DFT results

Within HSE06, trigonal Mo2Zr2S5Te3 (space group P3m1, #156) is found to have a calculated band gap of 0.0 eV. monoclinic Rh6Al5Ga3 (space group Pm, #6) was studied in r2SCAN, where its crystal density equals 7.778 g/cm^3, its average nearest-neighbor distance equals 2.515 angstrom, its unit-cell edge length a equals 7.179 angstrom, its b-axis length equals 4.185 angstrom, its c lattice constant equals 7.254 angstrom and its angle between the a and c axes of the conventional cell equals 109.6 deg. hexagonal CdZnSSe (space group P63mc, #186) was studied in Hartree-Fock, where its 50th-percentile optical transition energy equals 13.47 eV. hexagonal ZrTe (space group P63mc, #186) was studied in rMS-RPBEl, where its structural energy difference relative to the P-6m2 form equals 584.9 meV/atom.